Q: What does PBEsol on HSE06 geometries give for iridium incorporated on the titanium sublattice (IrTi) in antiferrodistortive TiSrO₃ (charge +1, spin 1, about C1 symmetry, nucleus: Sr with 12 O at 2.64 to 2.87 Å, 3.4 Å from the atom with the most spin) (remark: some of the distortion may be the host's own; the isotropic part lacks core polarization)?
A: The strontium-87 Fermi-contact hyperfine coupling is -1.05 MHz and the ⁸⁷Sr anisotropic hyperfine coupling b (A∥ = a + 2b) is -0.22 MHz.